crystal & case & method & remark & result \\
\hline
V_O near the Al2O3/GaN(0001) interface & Ga-face (0001) GaN/a-Al2O3 interface 1, site 4.8 Å into the Al2O3, bonded to 3 Al & DFT (r2SCAN) & one site in one model; a metastable level in HSE06; not converged with the cell's size; the same calculation in HSE06 missed its lab check & Et − Ev (+1/0), GaN 1.13 eV \\
O vacancy near the interface of SiO2 on the polar faces of GaN & a-SiO2/GaN(0001) Ga-face, interface 1, 0.7 Å into the a-SiO2, site bonded to 2 Ga and 1 Si & hybrid DFT (HSE06) & one site in one model; this method missed its lab check & Et − Ev (+2/0), GaN 1.76 eV; distance below the GaN CBM of the Fermi level at which charge states +2 and 0 have equal formation energy 1.45 eV; (+2/0) charge transition level above the a-SiO2 VBM 2.80 eV; energy from the +2/0 transition level up to the amorphous SiO2 CBM 4.67 eV \\